| Formula | System | Method | Remark | s contribution to the local spin moment in the PAW sphere [electrons] | p spin population ρp inside the atom's PAW sphere [electrons] | d component of the site-projected spin magnetisation (PAW sphere) [electrons] |
|---|---|---|---|---|---|---|
| low-density non-crystalline InGaZnO4 (mass density 4.75 g/cm³) | Ga atom (neighbours O at 1.88, 1.90 and 1.92 Å; nearest metal Ga at 2.81 Å; 1.78 Å from the defect) with the most spin in its sphere at an O vacancy holding two H (charge +1; as H2; the missing O was bonded to 1 Ga and 2 Zn; nearest metals Ga at 1.8 Å, Zn at 2.6 Å, Zn at 2.8 Å, In at 3.1 Å and Ga at 3.7 Å) | HSE06 on r²SCAN geometries | a learned potential made the glass; the structure isn't a minimum in HSE06; this form is never the stable one in HSE06 | 0.157 | 0.117 | 0.008 |